Calculations on a (321)-oriented A15 AuNb3 surface with r2SCAN yield an E_surf of 2.34 J m-2.
Calculations on alpha-calcium fluoride (temperature: 300) with Boltzmann equation in the hybrid HSE06 yield an average κL at 300 K (HSE06, BTE) of 8.17 W/(m·K), a lowest directional lattice thermal conductivity at 300 K from the Boltzmann transport equation with HSE06 of 8.17 W/(m·K), a κL,max/κL,min at 300 K (HSE06, BTE) of 1.00, a mean ratio of phonon linewidth to phonon frequency at 300 K from the Boltzmann equation with HSE06 force constants of 3.53 % and a coherence fraction κC/κL at 300 K (HSE06, BTE) of 6.83 %. When it is measured, the thermal conductivity is 9.7 W/(m K) (fluorite, 300 K).
Calculations on triclinic Sn4TiO10 (space group P-1, no. 2) (gap: own, wavelength: 633, pitch: 285, height: 316) with Meep, on r²SCAN yield a metalens zone efficiency at 633 nm of 38.2 %.
With r2SCAN, we obtain for huntite CaMg3C4O12 a static dielectric constant ε0 of 8.0.
With phonons at Γ and the response to a field (r²SCAN), we obtain for Ag2InGaSe4 (space group I-4) a relative permittivity εr (static, AMSET input) of 11.0 and an effective energy of the polar optical phonons of 23 meV.
With HSE06, we obtain for ecandrewsite (zinc metatitanate) a theoretical band gap of 4.76 eV. As measured, it has a band gap of 3.06 eV.
Calculations on Hg4Se3S (space group P-43m) with r²SCANh yield a total magnetic moment per atom of 0.00 μB/atom.
Calculations on orthorhombic MgGaO4B (space group Pnma, no. 62) with DD-r²SCANH with spin-orbit coupling yield a theoretical band gap of 7.09 eV.
Calculations on hexagonal Zr3Hf (space group P63/mmc, no. 194) with r²SCAN with the coupling to phonons yield a r2SCAN Sommerfeld coefficient of 8.98 mJ/(mol K²).
Calculations on cubic WLaBaKO6 (space group F-43m, no. 216) with r2SCAN yield a volumetric mass density of 6.23 g/cm^3, a ΔE vs. competing phases of 32 meV per atom and a cohesive energy per atom of 6.08 eV atom⁻¹.
With the Boltzmann equation for a metal (r²SCAN, scaled by Ziman's formula, with PBEsol's spin-orbit correction), we obtain for orthorhombic Sn2RhCa (space group Cmcm, no. 63) a phonon-limited resistivity at 77 K from the Ziman formula (r2SCAN, including any spin-orbit correction) of 3.79 μΩ cm.
Calculations on Hf2TcAl (space group P4/mmm) with r2SCAN yield a total magnetic moment per atom of 0.00 μB/atom.
With Slack's formula on r²SCAN's elastic constants, we obtain for zinc-blende aluminum arsenide a κ_lat at 300 K from Slack's equation of 27.9 W/(m·K). As measured, it has a thermal conductivity of 84 W/(m K) (bulk, approximate value).
Calculations on tetragonal copper aluminum sulfide (space group P-4m2, no. 115) with r2SCAN yield a volumetric mass density of 3.51 g/cm^3, a ΔE vs. competing phases of 13 meV per atom and a cohesive energy per atom of 4.30 eV atom⁻¹. As measured, CuAlS2 (chalcopyrite, I-42d) has a density of 3.47 g/cm³.
With r²SCAN+rVV10, we obtain for kesterite ZnCu2SiTe4 a static dielectric constant ε0 of 12.4.
Calculations on a (121)-oriented orthorhombic Ga4Mg7Sr3 surface (space group Immm, no. 71) with r2SCAN yield an E_surf of 0.79 J m-2.
Calculations on Ba2Mg6Pb3 (space group P-62m) with r2SCAN yield a total magnetic moment per atom of 0.00 μB/atom.
Calculations on monoclinic LaSr2SbO6 (space group P21/c, no. 14) with a photodiode's simulation (drift-diffusion, with HSE06's gap and AMSET on r²SCAN's bands) yield a PD bandwidth of 5.43 GHz, a product of 3 dB bandwidth and QE of 5.42 GHz, a J_sat of 1737.9 A/cm² and a QE at 193 nm of 100 %.
With r2SCAN, we obtain for a (010)-oriented orthorhombic MoYO3 surface (space group Pnma, no. 62) (remark: may be polar) an E_surf of 1.77 J m-2.
Calculations on monoclinic strontium aluminum fluoride (space group P21/c, no. 14) with r²SCAN+rVV10 yield a volumetric mass density of 4.00 g/cm^3, a ΔE vs. competing phases of -19 meV per atom and a cohesive energy per atom of 5.55 eV atom⁻¹.
Calculations on triclinic Mo3VFeMgO14 (space group P1, no. 1) with derived from displacements and Berry phases for the dielectric response (r²SCAN+U) yield a mean polar phonon frequency of 145 1/cm.
Calculations on SrPrIr4 (space group F-43m) with r2SCAN yield a volumetric mass density of 14.61 g/cm^3, a ΔE vs. competing phases of 18 meV per atom and a density of states at the Fermi level of 1.11 per eV per atom.
Calculations on a (100)-oriented monoclinic IrLa4O7 surface (space group C2/m, no. 12) with r2SCAN yield a vacuum work function of 1.36 eV.
Calculations on a (20-1)-oriented monoclinic InSbS3 surface (space group P21/m, no. 11) with r²SCAN+rVV10 yield an E_surf of 0.38 J m-2.
With DD-r²SCANH with spin-orbit coupling, we obtain for β-gallium(III) oxide (space group C2/m, no. 12) a theoretical band gap of 5.50 eV. Measurements on it find a band gap of 5.0 eV (β).
Calculations on trigonal BeCaO2 (space group P3121, no. 152) with Boltzmann equation in the hybrid HSE06 yield a coherence fraction κC/κL at 300 K (HSE06, BTE) of 5.00 %, a κL,max/κL,min at 300 K (HSE06, BTE) of 1.19, a lowest directional lattice thermal conductivity at 300 K from the Boltzmann transport equation with HSE06 of 8.55 W/(m·K), a mean ratio of phonon linewidth to phonon frequency at 300 K from the Boltzmann equation with HSE06 force constants of 1.70 % and an average lattice thermal conductivity at 300 K (HSE06) of 9.1 W/(m·K).
Calculations on orthorhombic InAgSeS (space group I212121, no. 24) with r2SCAN yield a shear modulus of 14 GPa and an E of 39 GPa.
With r²SCAN+rVV10, we obtain for orthorhombic MgSrBaSb2 (space group Cmc21, no. 36) a ΔHf of -1.17 eV atom⁻¹.
With r2SCAN, we obtain for Y4ZnS2 (space group Cmcm) a total magnetic moment per atom of 0.00 μB/atom.
With r2SCAN, we obtain for a (100)-oriented orthorhombic lithium metasilicate surface (space group Cmc21, no. 36) an E_surf of 0.69 J m-2.
With HSE06, we obtain for orthorhombic Au2BaSiSe4 (space group I222, no. 23) a theoretical band gap of 1.65 eV.
Calculations on B-Nb2O5 (space group C2/c) with G0W0 with spin-orbit coupling yield a theoretical band gap of 4.24 eV. Measurements on Nb2O5 (amorphous) find a band gap of 3.4 eV.